r2SCAN+rVV10 gives a gain peak (mostly the O-H stretch of OH bonded to Mg and Si) in the infrared difference spectrum (after less before, reacting groups only, field normal to the surface, 20 cm-1 line width) of the step Mg-O-H* + HfCl4 → Mg-O-HfCl3* + HCl (earlier: MgCp2 binds at O-H and loses Cp as CpH, then H2O replaces the grafted group's Cp with OH, releasing CpH) on (101)-oriented alpha-cristobalite SiO2 with 4.9 Q3 Si-OH surface sites per nm² (A_cell = 1.6 nm²) (remark: not checked against measurements; other bonds also changed, which the equation doesn't show; the product may have lower forms) a height-matched single-line IR intensity gained per simulation cell of 3.0 km/mol. r2SCAN+rVV10 predicts that a gain peak (mostly the scissor of PH2 bonded to Si) in the infrared difference spectrum (after less before, reacting groups only, field normal to the surface, 20 cm-1 line width) of the step PH3(g) → PH2* + H* (at the two atoms of one dimer (bare Si and bare Ge)) on bare Si(001)-2×1 (A_cell = 2.4 nm²) (remark: not checked against measurements; the product may have lower forms) has a height-matched single-line IR intensity gained per simulation cell of 2.1 km/mol. r2SCAN+rVV10 predicts that a gain peak (mostly the antisymmetric deformation of CH3 bonded to C) in the infrared difference spectrum (after less before, reacting groups only, field normal to the surface, 20 cm-1 line width) of the step N-H* + Ru(EtCp)(dmpd) → N-Ru(EtCp)* + Hdmpd (dmpd = 2,4-dimethylpentadienyl) on β-Si3N4(0001) with 6.0 NH2/nm² and 6.0 NH/nm² (A_cell = 1.5 nm²) (remark: not checked against measurements; the product may have lower forms) has a height-matched single-line IR intensity gained per simulation cell of 4.9 km/mol. r2SCAN+rVV10 predicts that a gain peak (mostly the antisymmetric deformation of CH3 bonded to N; the higher in wavenumber of 2 such) in the infrared difference spectrum (after less before, reacting groups only, field normal to the surface, 20 cm-1 line width) of the step Ti(NMe2)4 → Ti(NMe2)3* + NMe2* on bare Ir(111) (1.0 nm² cell) (remark: not checked against measurements; the product may have lower forms) has a height-matched single-line IR intensity gained per simulation cell of 7.2 km/mol.